DFT results

Crystal  System  Functional  Remark  Result
hydroxylated wurtzite ZnO(0001), OH_br density = 5.6 nm⁻² (br = bridging)  reaction O-H* + ZrCl4 → O-ZrCl3* + HCl (first ligand exchange), surface cell area 1.08 nm²  r2SCAN+rVV10  not checked against measurements; a more strongly bound state lies off this path; the polar slab has an unscreened field  adsorption energy prior to reaction, negative for binding -3.53 eV
β-Si₃N₄(0001) substrate with reactive-site densities of 6.0 NH₂/nm² and 6.0 NH/nm²  reaction N-H* + Ni(iPr-amd)2 → N-Ni(iPr-amd)* + HiPr-amd (first ligand exchange; iPr-amd = N,N'-diisopropylacetamidinato), surface cell area 1.50 nm²  rev-vdW-DF2//r2SCAN+rVV10  not checked against measurements  adsorption energy prior to reaction, negative for binding -1.47 eV; reaction energy from separated reactants to separated products, best site found -0.59 eV; reaction energy from separated reactants to adsorbed products, before desorption -0.12 eV
clean InAs(001)-β2(2×4)  reaction SiH4(g) → SiH3* + H* (dissociative adsorption; SiH3 goes to the As atom and H to the In atom) at a threefold atom at the trench's edge and the dimer atom that it bears (bare In and bare As), 2.96 nm² cell  rev-vdW-DF2//r2SCAN+rVV10  not checked against measurements  adsorption energy prior to reaction, negative for binding -0.29 eV; reaction energy relative to the separated reactants -0.24 eV
unpassivated a-InGaZnO₄ surface  reaction TiCl4 → TiCl3* + Cl* (dissociative adsorption), 1.16 nm² surface cell  r2SCAN+rVV10  not checked against measurements; one patch of a glass that a learned potential made  adsorption energy prior to reaction (negative values indicate binding) -3.22 eV; reaction energy relative to the separated reactants -3.20 eV; reaction energy from the separated reactants to the product, at the best site found -3.32 eV
(101) face of α-cristobalite (SiO₂) bearing 4.9 single silanols (≡Si–OH) per square nanometre  reaction O-GaEt2* + H2O2 → O-GaEt(OOH)* + C2H6 (co-reactant's ligand exchange; following O-H* + GaEt3 → O-GaEt2* + C2H6; the grafted Ga is bonded to one O and one OH of the surface), 1.63 nm² surface cell  r2SCAN+rVV10  not checked against measurements; includes a rearrangement of the surface  adsorption energy prior to reaction (negative values indicate binding) -0.88 eV
amorphous HfO2 with 6.7 OH per nm²  reaction O-Hf(C5H5)(NMe2)2* + H2O → O-Hf(C5H5)(NMe2)(OH)* + HNMe2 (co-reactant's ligand exchange; following O-H* + HfCp(NMe2)3 → O-Hf(C5H5)(NMe2)2* + HNMe2; the grafted Hf is bonded to one O and one OH of the surface), 1.19 nm² cell  ωB97M-V//r2SCAN+rVV10  not checked against measurements; one patch of a glass that a learned potential made  adsorption energy prior to reaction, negative for binding -0.90 eV; ΔE_rxn from the separated reactants to the separated products -0.86 eV; reaction energy from separated reactants to adsorbed products, before desorption -1.66 eV; desorption energy of the gas-phase product 0.80 eV
Ge(111) with a monolayer of H (one on each outermost Ge atom)  etch step (*Ge)SiI3 + H(g) → *Ge• + SiHI3(g) (H• breaking the last Si-Ge back bond, from the Si side), 1.25 nm² supercell  HSE06-D3(BJ)//r2SCAN+rVV10  not checked against measurements  pre-reaction adsorption energy (negative = favorable) -0.02 eV; ΔE (separated reactants → separated products) -0.41 eV; reaction energy from separated reactants to adsorbed products -1.13 eV; desorption energy E_des of the volatile product 0.71 eV
InP (110) surface, otherwise clean  reaction AsH2C(CH3)3(g) + CH3* → AsHC(CH3)3* + CH4(g) (exchange with a surface group; the molecule's H atom bonds to the surface group's C atom, and the rest of the molecule stays on the surface) at a surface In atom, neighbouring P site occupied by H, cell area 1.47 nm²  HSE06-D3(BJ)//r2SCAN+rVV10  not checked against measurements  adsorption energy prior to reaction, negative for binding -1.32 eV; ΔE_rxn from the separated reactants to the separated products -1.28 eV; reaction energy from separated reactants to adsorbed products, before desorption -1.56 eV; desorption energy of the gas-phase product 0.28 eV
bare monoclinic ZrO2(-111)  ligand transfer O* + TiF4 → O-TiF3* + F*, which hands F to a top Zr atom (originally bonded to 6 O), 1.33 nm² cell  HSE06-D3(BJ)//r2SCAN+rVV10  not checked against measurements  pre-reaction adsorption energy, negative for a bound state -2.94 eV; reaction energy from the separated reactants to the product -2.82 eV
adsorbate-free TiN(100)  reaction GaEt3 → GaEt2* + Et* (dissociative adsorption), surface cell area 1.16 nm²  RPBE//r2SCAN+rVV10  not checked against measurements; its electronic state is in doubt  adsorption energy prior to reaction, negative for binding 0.45 eV; reaction energy relative to the separated reactants 1.21 eV
α-AlF₃(011̄2), six-coordinated site  ligand transfer F* + BBr3 → Br* + BFBr2, which hands Br to a top Al atom (originally bonded to 6 F), surface unit cell of 1.92 nm²  r2SCAN+rVV10  not checked against measurements  pre-reaction adsorption energy, negative for a bound state -1.14 eV; ΔE_rxn (separated reactants → separated products) -0.31 eV; reaction energy from the separated reactants to the adsorbed products, before desorption -1.38 eV; desorption energy of the volatile product 1.07 eV
zinc-blende ZnS(110), one H₂S per top Zn site, one third split into SH and H  reaction S-H* + AlMe3 → S-AlMe2* + CH4 (first ligand exchange), surface cell area 1.22 nm²  ωB97M-V//r2SCAN+rVV10  not checked against measurements; the reference surface relaxed to a lower form  adsorption energy prior to reaction, negative for binding -1.00 eV; ΔE_rxn from the separated reactants to the separated products -2.57 eV; reaction energy from separated reactants to adsorbed products, before desorption -2.77 eV; desorption energy of the gas-phase product 0.20 eV